S substituting for O near the interface of amorphous HfO2 on single-layer MoS2, 1.4 Å from interface 2 in a-HfO2, coordinated by 4 Hf by r²SCAN+rVV10 (remark: one site in one model; a metastable level in HSE06; includes a wider rearrangement of the stack; the same calculation in HSE06 missed its lab check) → ε(+1/0) − E_VBM (monolayer MoS2) 0.67 eV
interstitial H defect in the near-interface region of an amorphous Al2O3/monolayer MoS2 stack, 0.4 Å into the monolayer MoS2 from interface 2, bonded to 1 S at charge +1, bonded to 1 S at charge -1 by r²SCAN+rVV10 (remark: one site in one model; the same calculation in HSE06 missed its lab check) → ε(+1/0) − E_VBM (monolayer MoS2) 1.34 eV, ε(0/-1) − E_VBM (monolayer MoS2) 1.53 eV